First-principles data

HSE06 predicts that the (11$\bar{2}$0) trigonal Ir$_2$Cu$_3$Al$_3$ surface [#156] (6.2 Å film) has a workfunction of 4.6 eV.

r²SCAN predicts that the (001) orthorhombic PdNi$_2$B surface [#63] (6.6 Å film) has a workfunction of 4.2 eV.

r2SCAN+SOC predicts that the (10$\bar{1}$0) trigonal Zr$_3$C$_2$N surface [#164] (8.5 Å film) has a workfunction of 4.1 eV.

HISS gives the (110) cubic MoCoGa surface [#216] (5.9 Å film) a workfunction of 4.2 eV.

r2SCAN+D3(BJ) gives a sheet of NbCoTe2 [P3m1] (2 layers) (remark: doubtful) a workfunction of 4.9 eV.

r²SCAN gives the (100) surface of NiCu2Al [I4/mmm] (3.5 Å film) a workfunction of 4.5 eV.

GGA-PBEsol predicts that the (11-20) surface of Ta4SnC2As [P-6m2] (8.1 Å film) has a workfunction of 4.2 eV.

vdW-DF2 gives a (110)-oriented film of niobium monoxide (about 10 Å thick, with Sb for the outermost Nb) a workfunction of 4.2 eV.

r²SCAN gives the (10$\bar{1}$0) C14 Laves phase KNa$_2$ surface (12.7 Å film) a workfunction of 2.4 eV.

N12 predicts that the (110) surface of Ti3CuZn2 [P4/mmm] (5.9 Å film) has a workfunction of 3.5 eV.

AM05 gives the (11$\bar{2}$0) hexagonal MnCuGa surface [#187] (8.1 Å film) a workfunction of 4.4 eV.

LDA predicts that a (100) film of Zr4N5 (about 11 Å thick) has a workfunction of 2.5 eV.